Calculated properties

LDA predicts that cubic ScMnCo4 (F-43m, #216) has a density of states within about 0.4 eV of the Fermi level of 1.243 states/eV per atom, a spin polarisation near the Fermi level of -42.43 % and a largest spin moment on one atom of 3.404 μB.
r²SCAN+D3(BJ) predicts that monoclinic LaHgHfBi3 (P2_1/m, #11) has a density of states within about 0.4 eV of the Fermi level of 0.357 states/eV per atom.
HSE06 predicts that orthorhombic Ru2CuPtO8 (Immm, #71) has a density of states within about 0.4 eV of the Fermi level of 0.255 states/eV per atom.
r2SCAN gives tetragonal LaSc2RhZn2 (I4mm, #107) a density of states within about 0.4 eV of the Fermi level of 0.745 states/eV per atom and a highest zone-centre vibration of the computed cell of 244.2 cm⁻¹.
HSE12 gives V5Ni (P-1) a density of states within about 0.4 eV of the Fermi level of 0.584 states/eV per atom.
optB86b-vdW predicts that Fe2CoNi (F222) has a density of states within about 0.4 eV of the Fermi level of 1.115 states/eV per atom, a spin polarisation near the Fermi level of -27.34 % and a largest spin moment on one atom of 2.512 μB.
rVV10 predicts that trigonal ordered TiS0.25Te1.75 (P3m1, #156) (lattice fixed to that of Mo4STe7) has a density of states within about 0.4 eV of the Fermi level of 0.822 states/eV per atom.
HISS predicts that monoclinic Au3Sn6BiSb2 (C2/m, #12) has a density of states within about 0.4 eV of the Fermi level of 0.375 states/eV per atom.
HSE06 gives cubic BaTaO3 (Pm-3m, #221) a density of states within about 0.4 eV of the Fermi level of 0.201 states/eV per atom.
PBEsol gives trigonal W2RuCuAl8 (P312, #149) a density of states within about 0.4 eV of the Fermi level of 0.611 states/eV per atom, a shear modulus (Hill average) of 38.85 GPa, a Young's modulus (Hill average) of 107.4 GPa, an elastic constant C11 of 177.6 GPa, an elastic constant C12 of 149.0 GPa and an elastic constant C13 of 114.1 GPa.
MS-B86bl predicts that cubic Al3Co4Si4 (I-43m, #217) (lattice fixed to that of Mg3Co4Si4) has a density of states within about 0.4 eV of the Fermi level of 0.419 states/eV per atom.
GAM gives tetragonal SrRu2GeAs (I4mm, #107) a density of states within about 0.4 eV of the Fermi level of 0.496 states/eV per atom.